DFT results

crystal, space group, system, method, remark, result
CoSi2, "Fm-3m, no. 225", "randomly distributed Co vacancies, 2.9 per 100 lattice sites, or 9% of the Co sites", GGA-PBEsol, -, density 4.93 g/cm³; volume change from the perfect crystal with as many sites (uncertain by 0.5 points or more) -1.3 %
aqueous cleavage of the Ge-S bond of Ge(OH)3-SGeH3 (a cluster model of sulfur-passivated germanium) by HCl, -, "3 further explicit waters, etchant at 1 mol/L, its parts already together, an alternative to the lowest path found, direct path with no adduct", PBE0-D3(BJ)/SMD//B3LYP-D4, this method missed its lab check, Gibbs energy barrier at 25 °C (largest rise from the reactants or any minimum reached first) 75.7 kJ/mol
bare Rh(111), -, "reaction OH* → O* + H* (ligand's decomposition on a metal; following H2O → OH* + H), 0.99 nm² cell", rev-vdW-DF2//r2SCAN+rVV10, not checked against measurements; its electronic state is in doubt; r2SCAN+rVV10's magnetism here may be an artefact, reaction energy -0.22 eV
bare Ru(0001) slab, -, "Si atom (in C5H16NSi2; bonded to N and 2 C, and to Ru of the surface) of reacted SiMe3(NHSiMe3) (split into C5H16NSi2 (on Ru) and CH3 (on Ru)), coverage 0.99 per nm²", PBEsol ΔSCF on r2SCAN+rVV10 geometries, not checked against measurements; other products may be lower, "core-level Si 2p3/2 binding-energy shift (relative to Si bonded to N and 3 C in gaseous SiMe3(NHSiMe3), after adding the adsorbate-free surface's work function) -0.58 eV"
L12 Al3Sc(111) / 1 atomic plane of rock-salt TiN(001) / L12 Al3Sc(111) junction, -, "listed from the bottom up, matched at 3:10:3 surface cells, strained by up to 2.3%, close-packed rows parallel, the two leads aligned", r²SCAN, an idealized interface, interlayer spacing (between the lower Al3Sc and the TiN) 2.58 Å; shortest Al-N distance (between the lower Al3Sc and the TiN) 2.01 Å; shortest Al-Ti distance (between the lower Al3Sc and the TiN) 2.71 Å; shortest Sc-N distance (between the lower Al3Sc and the TiN) 2.20 Å; shortest Sc-Ti distance (between the lower Al3Sc and the TiN) 3.12 Å
otherwise H-passivated Si(001)-(2×1) surface, -, "band of the umbrella of GeH3 bonded to Ge (2 modes per cell) at the reacting site after the step Ge2H6(g) → GeH3* + GeH3* (at the two atoms of one dimer (bare Ge and bare Ge)), 2.4 nm² cell", r2SCAN+rVV10, "not checked against measurements; this method's intensities are noisy on Si and Ge, and weak ones by twofold or more; the product may have lower forms", "infrared intensity (per cell, field normal to the surface) 170 km/mol"
"amorphous Si3N4 with 4.3 NH2 and 4.3 NH per nm², carrying the product of N-H* + Ru(C6H6)(chd) → N-Ru(C6H6)(chd·H)*", -, "H2 adsorbed, 1.16 nm² cell, gas at 10 Pa", transition-state theory on rev-vdW-DF2//r2SCAN+rVV10, not checked against measurements; one patch of a glass that a learned potential made; the precursor's own reaction is doubtful; the slab has a lower form, "log10 of the equilibrium fractional coverage by the intact molecule, ignoring reactions (250 °C) -7.3"
ferroelectric orthorhombic HfO2, -, "Si replacing Hf neighboring H in an interstitial position (Si_Hf–H_i), charge -1, C1 symmetry, atom: the defect's Si, with 1 H and 3 O as neighbours", r²SCAN, -, "on-site force constant (stiffest axis, with all other atoms held) 47.9 eV/Å²; on-site force constant (middle axis, with all other atoms held) 38.7 eV/Å²; on-site force constant (softest axis, with all other atoms held) 33.8 eV/Å²"
Si2N2O with an amorphous structure, -, "one He atom, at one cell's lowest site, centred 2.76 Å from the nearest atom of the undisturbed glass, closest contact He to N 2.78 Å", r2SCAN+rVV10, not checked against measurements; a learned potential made the glass, "solution energy (from the free gas, negative if bound) 0.01 eV; zero-point correction to the solution energy 0.03 eV"
reaction MoO2I2(g) + 2/3 NH3(g) → Mo(s) + 1/3 N2(g) + O2(g) + 2 HI(g), -, -, RPBE//rev-vdW-DF2, "this method missed its lab check, putting depositions too far uphill", electronic reaction energy 6.08 eV; reaction free energy with each gas at 1 bar (200 °C) 4.80 eV; reaction free energy with each gas at 1 bar (300 °C) 4.59 eV; reaction free energy with each gas at 1 bar (400 °C) 4.38 eV
hydroxylated α-Al2O3(0001) surface with 15.3 bridging OH groups per nm², -, "O atom (in F4HMoO; bonded to H and Mo; accepting 2 H bonds from O) of the adsorbed product of the step O-MoF5* + H2O → O-MoF4(OH)* + HF (earlier: MoF6 binds at O-H and loses F as HF), coverage 0.73 per nm²", r2SCAN on r2SCAN+rVV10 geometries, the product may have lower forms, Bader charge of O (ground state) -1.16 e
H_i in a-In-Zn-O (In:Zn = 1:5), -, 150-atom sample no. 1, HISS, a learned potential made the glass; not checked against measurements, "transition level below conduction band (+1/-1, between each charge's most stable site, counting only the hydride at -1) -0.69 eV; transition level below conduction band (+1/-1, between each charge's most stable site) -0.40 eV"